MgCo₂AsP in I4mm by HISS -> calculated electronic band gap 0.00 eV
MgHf4N5 in I4/m, -0.75% uniaxial strain along [001] by r2SCAN -> calculated electronic band gap 0.00 eV
indium bismuthide in P6̄m2 by PBEsol (remark: doubtful: the k-mesh, or the interpolation on it, may be too coarse) -> near-Fermi-level density of states (DOS, window half-width ≈ 0.2 eV) 0.543 states/eV per atom
AuGeSb in F4̄3m, ε_[110] = +1%, uniaxial by MS2 -> atomic volume 22.8 A^3/atom
Ba₂HfOS₃ in Immm by MN15-L -> effective mass of electrons 0.67 m₀
LuSiO in R3̄m by SevenNet-0 (machine-learned potential) -> atomic volume 16.0 A^3/atom
FeRhNi₄ in Amm2, biaxially strained by +2% in the (001) plane, cell otherwise fixed by PBEsol+DMFT -> largest long-lived d-shell local moment in the paramagnetic state 2.658 Bohr magnetons, maximum equal-time d-shell moment 2.855 Bohr magnetons
Rh₈Cu in I4/mmm by SevenNet-l3i5 (machine-learned potential) -> atomic volume 14.0 A^3/atom
SnClI in Pnma by vdW-DF2 -> atomic volume 36.6 A^3/atom
Ru₆CoNi₃ in P4mm, (001) biaxial strain, ε = -3.6% by r2SCAN -> net magnetic moment μ 0.31 μB per atom
Cr₃VAl₄ in P4/mmm by PET-OMat-S (machine-learned potential) -> lowest zone-center optical phonon frequency (negative if imaginary) 121.4 cm⁻¹
Sc2Hf2Pd9Pt3 in Fmm2 by r2SCAN -> atomic volume 15.8 A^3/atom